Computed values

## CaYTl2 (Fm-3m)
isotropic Eliashberg theory in PBEsol results
superconducting temperature by isotropic Eliashberg theory: 0.5 K

## Ti2Ru (I4/mmm)
isotropic Eliashberg theory in PBEsol results
superconducting temperature by isotropic Eliashberg theory: 0.5 K

## HfZrN (P3m1)
isotropic Eliashberg theory in PBEsol results
superconducting temperature by isotropic Eliashberg theory: 5.2 K

## Zr2MoTc (Fm-3m)
isotropic Eliashberg theory in r2SCAN results
superconducting temperature by isotropic Eliashberg theory: 6.5 K

## Li2HgPb (P4/mmm)
isotropic Eliashberg theory in PBEsol results
superconducting temperature by isotropic Eliashberg theory: 1.8 K